formula, symmetry, method, remark, result
Ti6Al2Ge, P-62m, r²SCAN, "metallic, and in good metals electrons carry most of the heat", bulk over shear modulus 1.91; longitudinal sound speed 6.72 km/s; transverse sound speed 3.73 km/s; mean sound speed 4.15 km/s; Debye temperature 483 K; minimum lattice thermal conductivity 1.2 W/(m K)
K3MnSc2S6, "C2/m, monoclinic", HSE, -, calculated band gap 1.41 eV
La2Pd3AuGa4, "P-4m2, tetragonal", r²SCAN, -, elastic constant (C11) 153 GPa; elastic constant (C12) 63.5 GPa; elastic constant (C13) 97.9 GPa; elastic constant (C33) 136 GPa; elastic constant (C44) 31.6 GPa; elastic constant (C66) 3.2 GPa
CuZnAuF6, "C2/c, monoclinic", r2SCAN shifted to the HSE06 gap, -, refractive index at 589 nm (at 23° from a) 1.67; refractive index at 589 nm (at 28° from c) 1.89; refractive index at 589 nm (along b) 1.92
RbCu2MoBr8, "P-1, triclinic", r2SCAN+U+rVV10, -, "electrons per atom (filled shells, Rb 4p) 6.0; band centre from the valence band top (filled shells, Rb 4p) -9.85 eV; electrons per atom (filled shells, Cu 3d) 9.5; band centre from the valence band top (filled shells, Cu 3d) -2.21 eV; electrons per atom (filled shells, Mo 4d) 4.6; band centre from the valence band top (filled shells, Mo 4d) -2.59 eV"
TiFeNi2, P4/mmm, r²SCAN, -, field gradient Vzz (Ni) 1.69 ×10²¹ V/m²; field gradient's asymmetry (Ni) 0.50; quadrupole coupling size (Ni) 6.63 MHz; highest NQR line (Ni) 3.45 MHz
CsRbAgP, "P2_1/m, monoclinic", r2SCAN+rVV10, -, field gradient Vzz (Cs) -7.87 ×10²¹ V/m²; field gradient's asymmetry (Cs) 0.38; quadrupole coupling size (Cs) 0.653 MHz; highest NQR line (Cs) 0.138 MHz; field gradient Vzz (Rb) -2.81 ×10²¹ V/m²; field gradient's asymmetry (Rb) 0.31
Sc2ZrAl, "I-4m2, tetragonal", r²SCAN, -, unscreened plasma energy of free electrons 1.99 eV; lowest plasmon 14.14 eV; plasmonic quality −ε1/ε2 at 633 nm 0.12; sunlight absorbed by an opaque piece 42 %; daylight through a 10 nm film 21 %; mean interband ε2 from 800 to 2500 nm 37